{"formula": "monoclinic YbV2O6", "sg": "C2/m", "xc": "r2SCAN+U", "n(Yb 5d) per atom summed over filled states": 1.0, "centre of gravity of the occupied Yb 5d states with respect to the Fermi energy [eV]": -5.26, "n(Yb 4f) per atom summed over filled states": 13.2, "centre of gravity of the occupied Yb 4f states with respect to the Fermi energy [eV]": -1.34, "n(V 3d) per atom summed over filled states": 2.9, "centre of gravity of the occupied V 3d states with respect to the Fermi energy [eV]": -5.43}
{"formula": "Li2PaUO6", "sg": "R-3", "xc": "DFT-r2SCAN", "formation energy relative to the convex hull [meV per atom]": 22, "cohesive energy per atom [eV per atom]": 6.48, "mass density [g cm⁻³]": 7.40, "ΔEf with SOC [eV per atom]": -3.306}
{"formula": "Mg4Pd5Sb4", "sg": "R3m", "xc": "DFT-r2SCAN", "plasma frequency [eV]": 4.72, "r.m.s. Fermi speed [×10⁵ m/s]": 6.82, "ρλ [×10⁻¹⁶ Ω m²]": 15.7, "plasma frequency along the direction where it is lowest [eV]": 3.46, "ωp,max [eV]": 5.23, "product of resistivity and electron mean free path along the most favourable axis [×10⁻¹⁶ Ω m²]": 12.8}
{"formula": "orthorhombic YCoIn4", "sg": "Cmcm", "xc": "DFT-r2SCAN", "cell volume per atom [Å3/atom]": 22}